Simulation summary

Li on Ga's site next to interstitial H in wurtzite GaN in P63mc (charge +1, spin 1, about Cs symmetry, nucleus: Ga with 4 N at 1.91 to 1.99 Å and 1 Li at 2.59 Å, 1.99 Å from the atom with the most spin, mean of 2 alike) was studied in r2SCAN on HSE06 geometries (remark: the isotropic part lacks core polarization; in a test radical the isotropic part was over 25% off the all-electron value), where its gallium-69 contact hyperfine constant equals -49.9 MHz and its dipolar hyperfine coupling T(⁶⁹Ga) (A∥ = A_iso + 2T) equals 0.77 MHz.